Simulation summary

DFT-r2SCAN run on low-density amorphous InGaZnO4 (5.24 g/cm³), In atom (bonded to 6 O; 3.33 Å from the defect) at an O vacancy holding one H (charge -1; as H on metal; the missing O was bonded to 2 Ga and 1 Zn; nearest metals Zn at 1.5 Å, Ga at 1.7 Å, Ga at 2.1 Å, In at 3.3 Å and In at 3.8 Å) (remark: such values missed their lab check, which had only other elements; a learned potential made the glass; metals trap two of the electrons, and in HSE06 such forms are almost never as stable as charge +1) finished: nuclear quadrupole interaction constant C_Q(¹¹⁵In) = -278 MHz, quadrupolar asymmetry parameter η_Q = 0.44